Calculated properties

r2SCAN+U run on Mn2O3 (#148) finished: crystal density = 5.11 g/cm^3; vs observed: Mn2O3 (phase not stated): density = 4.9 g/cm³
r2SCAN+U run on NiCrReO6 (#113) finished: maximum on-site magnetic moment = 2.36 μ_B, net magnetization = 0.00 T, energy change from FM to the most stable non-FM ordering = -4.1 meV per magnetic atom
r2SCAN, on the structure from r2SCAN, of the electrons alone, at long wavelengths run on Tl2SiCl6 (Fm-3m) finished: refractive index from the r2SCAN meta-GGA = 1.897, birefringence Δn (r2SCAN) = 0.000
r2SCAN+U+rVV10 run on Fr2MnF5 (#36) finished: volume per atom = 22.1 Å³/atom